r2SCAN+U predicts that Y2TiVO6 (P21/c, No. 14) has a mean Bader basin volume V_Bader of Y of 12.1 Å3, a mean Bader basin volume V_Bader of Ti of 6.7 Å3, a mean Bader basin volume V_Bader of V of 9.2 Å3 and a mean Bader basin volume V_Bader of O of 12.4 Å3.
r2SCAN+U shifted to the HSE06 gap gives LiCo2P3O10 (P21/m) a n_a(589 nm) of 1.68, a RI (λ = 589 nm, ⊥ ab plane) of 1.69 and a refractive index for 589 nm light polarised parallel to the b-axis of 1.71.
HSE06 gives RbTlAu2I4 (I222, No. 23) a computed energy gap of 3.1 eV.
r²SCAN predicts that BaZr2F10 (C2/c, No. 15) has a single-crystal elastic constant C11 of 52.3 GPa, a single-crystal elastic constant C12 of 26.8 GPa, a single-crystal elastic constant C13 of 42.8 GPa, a single-crystal elastic constant C22 of 55.9 GPa, a single-crystal elastic constant C23 of 28.5 GPa and a single-crystal elastic constant C33 of 60.6 GPa.